Calculated properties

PBEsol with Hubbard-I f levels gives PbFCl-type PrOCl in P4/nmm a computed Hubbard-I band gap, where it vanishes or is determined by a 4f level of 5.6 eV.

PBEsol with Hubbard-I f levels predicts that LiEuH3 in Pm-3m has a computed Hubbard-I band gap, where it vanishes or is determined by a 4f level of 1.5 eV.

PBEsol with Hubbard-I f levels gives SmRuSi in P4/nmm a computed Hubbard-I band gap, where it vanishes or is determined by a 4f level of 0.0 eV.

PBEsol with Hubbard-I f levels gives Eu2HF3 in Pmn2_1 a computed Hubbard-I band gap, where it vanishes or is determined by a 4f level of 2.6 eV.

PBEsol with Hubbard-I f levels gives Eu2Ta2O7Cl2 in C2/m a computed Hubbard-I band gap, where it vanishes or is determined by a 4f level of 2.9 eV.

PBEsol with Hubbard-I f levels gives Sm3Lu3MoTe2 in P-62m a computed Hubbard-I band gap, where it vanishes or is determined by a 4f level of 0.0 eV.

PBEsol with Hubbard-I f levels gives SmHg2Ga2 in I4/mmm a computed Hubbard-I band gap, where it vanishes or is determined by a 4f level of 0.0 eV.

PBEsol with Hubbard-I f levels predicts that UTa4C5 in R-3m has a computed Hubbard-I band gap, where it vanishes or is determined by a 4f level of 0.0 eV.

PBEsol with Hubbard-I f levels predicts that YbOCl in P4/nmm has a computed Hubbard-I band gap, where it vanishes or is determined by a 4f level of 3.7 eV.

PBEsol with Hubbard-I f levels predicts that NaEuS2 in R-3m has a computed Hubbard-I band gap, where it vanishes or is determined by a 4f level of 1.5 eV.

PBEsol with Hubbard-I f levels predicts that EuSi(PO4)2 in C2/m has a computed Hubbard-I band gap, where it vanishes or is determined by a 4f level of 3.7 eV.

PBEsol with Hubbard-I f levels predicts that SmAu2Ge2 in P2_1/m has a computed Hubbard-I band gap, where it vanishes or is determined by a 4f level of 0.0 eV.

PBEsol with Hubbard-I f levels gives GdPt4Hg in F-43m a computed Hubbard-I band gap, where it vanishes or is determined by a 4f level of 0.0 eV.

PBEsol with Hubbard-I 4f levels predicts that YbAu in Pnma has a computed Hubbard-I band gap, where it vanishes or is determined by a 4f level of 0.0 eV.

PBEsol with Hubbard-I f levels predicts that LaEuO2Se in Cmcm has a computed Hubbard-I band gap, where it vanishes or is determined by a 4f level of 2.1 eV.

PBEsol with Hubbard-I f levels gives CsSmZnTe3 in Cmcm a computed Hubbard-I band gap, where it vanishes or is determined by a 4f level of 1.4 eV.